Simulation summary

Calculations on P substituting for Te in Mg3HgTe4 (P-43m) (1 in 16) with DFT (r2SCAN) yield a substitution energy E_sub of 2.0 eV.

Calculations on La substituting for Sr in Sr2CaZn3Sn4 (C222) (1 in 6) with r2SCAN+rVV10 (remark: doubtful: it includes the strain energy of another functional's geometry) yield a substitution energy E_sub of -0.3 eV.